Computed values

Crystal & Space group & System & Theory & Average outward breathing displacement of the defect's nearest neighbours [angstrom] & Largest host-atom relaxation distance [angstrom] \\
\hline
In3GaN4 & P-4m2 & neutral In vacancy (site 1 of 2), 32-atom cell & r2SCAN meta-GGA & 0.195 & 0.224 \\